Calculated properties

- surface reaction Si$_{2}$H$_{6}$(ads) → 2 SiH$_{3}$(ads) on Co/Si-terminated CoSi(100) with 3.4 CO per nm² coadsorbed, supercell area of 1.17 nm²: rev-vdW-DF2 length of the breaking Si-Si bond at the TS 3.43 Å, absolute value of the transition-state imaginary frequency, frozen slab 151 cm-1, Bader charge on the adsorbate in the transition state (net) 0.30 e, ΔE$_{ZPE}$‡ for the forward reaction 0.01 eV